DFT results

Task: estimate the PBE result for Li3AuB4C4 (space group P2/m).
Answer: mean distance from the Au site to its 6 nearest neighbours 2.526 Å